Simulation summary

Crystal; Space group; Case; Method; Remark; Result
PF3⁻ + Co(PF3)2 fragmentation channel in DEA to gaseous Co(PF3)3; -; -; PBE0-D3(BJ)//ωB97X-D3(BJ); "not checked against measurements; the double hybrid and the other functionals disagree"; minimum energy thermochemically required for the reaction at 0 K 1.82 eV
AuAl2; Fm-3m, no. 225; interstitial oxygen (O_{i}) diffusion; RPBE + harmonic transition-state theory on rescaled r²SCAN geometries and vibrations; not checked against measurements; "log₁₀[D(100 °C)/(m² s⁻¹)] -9.7; log₁₀[D(400 °C)/(m² s⁻¹)] -8.6; log₁₀[D(800 °C)/(m² s⁻¹)] -8.1; diffusion activation energy Q (from the slope of the Arrhenius plot at 400 °C) 0.18 eV; base-10 logarithm of the Arrhenius prefactor for diffusion in m²/s at 400 °C -7.2"
amorphous In-Ga-Zn oxide (In:Ga:Zn = 4:1:1); -; "O atom (of a hydroxyl; neighbours In at 2.07 Å (which has 5 O), In at 2.16 Å (6 O); H at 0.999 Å; 1.0 Å from the defect) at interstitial H (charge +1; as a hydroxyl; nearest metals In at 2.7 Å, In at 2.8 Å, In at 2.9 Å, In at 3.0 Å and In at 3.1 Å), 1 eV broadening, energy scale calibrated to ZnO's measured peak"; LAK with a full core hole on r²SCAN geometries; "not checked against measurements; a learned potential made the glass; includes a lasting rearrangement of the glass"; "X-ray absorption cross-section σ at O K-edge peak 1 of 2 0.89 Mb; maximum cross-section σ_max of O K-edge absorption peak 2 of 2 1.15 Mb"
Si(100)-2×1 surface saturated with H–Si–Si–OH dimers, all oriented the same way within a row; -; "Ru atom (in O3Ru; bonded to 3 O, and to Si of the surface) of reacted RuO4 (split into O2Ru (on Si) and 2 × O (on Si)), surface concentration Γ = 0.85 nm⁻²"; PBEsol ΔSCF on r²SCAN+rVV10 geometries; "its lab check passed, but had no case like this; its calibration, in a metal, may not carry over; other products may be lower; less sure, as electrons probably drifted into a level that the hole pulls down; less sure for a transition metal in a compound"; binding energy Eb of the ruthenium 3d5/2 level with respect to the vacuum level of the surface without adsorbates (calibrated to one measured line) 283.64 eV
deprotonation of [MoO2(C4H5O6)(OH)(H2O)] to [MoO2(C4H4O6)(OH)(H2O)]⁻ and H⁺ in aqueous solution; -; ligand, in any protonation state: L-tartrate; PBE0-D3(BJ)/SMD//B3LYP-D4 with 12 explicit outer waters; "the same calculation in ωB97M-V/SMD missed its lab check; the method's mean absolute error on like measurements is 2.2 log units"; acid ionization constant (pK_a) at 25 °C 2.5
amorphous InGaZnO_x (In/Ga/Zn molar ratio 4/2/3); -; "O atom (bonded to 4 In; 3.34 Å from the defect) at an O vacancy holding one H (charge +1; as H on metal; the missing O was bonded to 2 In and 2 Zn; nearest metals Zn at 1.8 Å, Zn at 1.9 Å, In at 2.0 Å, In at 2.6 Å and In at 3.7 Å)"; LAK on r²SCAN geometries; "such values missed their lab check; a learned potential made the glass"; C_Q (e²qQ/h) of ¹⁷O 2.30 MHz
cubic diamond (C); -; substitutional silicon atom adjacent to a hydrogen interstitial defect (Si_{C}–H_{i}), charge -1, C3v symmetry, local vibrational mode: the 2nd highest of 2, 2-fold degenerate; r2SCAN; -; fractional contribution of the defect's hydrogen atom to the kinetic energy of the mode 0.94
oxidative addition IrH(CO)3(g) + HCl(g) → IrH2Cl(CO)3(g); -; -; ωB97X-D3(BJ); -; "S(TS) − S(separated reactants) at 298 K and 1 bar on the singlet spin surface -140.7 J/(mol K); ZPE contribution to ΔH‡ relative to the separated reactants on the singlet surface 1.6 kJ mol⁻¹"
gaseous RuI2(CO)2; -; name: dicarbonyldiiodoruthenium; B2GP-PLYP-D3(BJ)//ωB97X-D3(BJ); not checked against measurements; "ionisation energy (vertical) 8.36 eV; adiabatic ionization energy (AIE) 8.36 eV; EA_ad 3.10 eV"
the aqueous cleavage of the Si-N bond of Si(OH)3-NH2 (a cluster model of silicon nitride) by HF with H3O⁺; -; 3 further explicit waters, etchant at 1 mol/L, its parts already together, associative path; r²SCAN-D4/SMD//B3LYP-D4; this method missed its lab check; "ΔG(separated reactants → reactant complex) at 25 °C -25.4 kJ mol⁻¹; activation free energy ΔG‡ from the isolated reactants to TS1 at 25 °C (H transfer with formation of the Si-F bond) -14.3 kJ mol⁻¹; free energy of the adduct intermediate relative to the isolated reactants at 25 °C -60.7 kJ mol⁻¹; relative Gibbs energy of TS2 (Si-N cleavage and H transfer, 25 °C, separated reactants = 0) -33.8 kJ mol⁻¹; ΔG(separated reactants → product complex) at 25 °C -106.5 kJ mol⁻¹"
amorphous Si3N4 surface with 4.3 NH2 nm⁻² and 4.3 NH nm⁻²; -; "bis(cyclopentadienyl)ruthenium adsorbed on a full inhibitor layer of acetic acid (bound by AcOH + NH2* → C2H3O2* + NH3; 4.3 per nm²), less one molecule per cell,, slab cell with a surface area of 1.16 nm²"; HSE06-D3(BJ)//r²SCAN+rVV10; "not checked against measurements; one patch of a glass that a learned potential made; the slab has a lower form"; adsorption energy for molecular (undissociated) adsorption, negative if favorable -0.86 eV
an isolated pair of neutral Li and W atoms; -; lowest electronic state found, relative to the separate atoms; scalar-relativistic ωB97M-V; "not checked against measurements; lacks spin-orbit coupling, which matters here"; "interaction potential at an internuclear distance of 1.3 Å 8.087 eV; interaction potential at an internuclear distance of 1.4 Å 5.679 eV; interaction potential at an internuclear distance of 1.5 Å 4.183 eV; interaction potential at an internuclear distance of 1.6 Å 2.707 eV; interaction potential at an internuclear distance of 1.8 Å 0.563 eV; interaction potential at an internuclear distance of 2 Å -0.644 eV"